Q: What does optB88-vdW give for Y4AlGaN6 in C2/m (remark: doubtful: the cell and its end members may not have kept one structure)?
A: The formation energy referenced to the Immm phases of Y2AlN3 and Y2GaN3 is -7.730 meV atom⁻¹.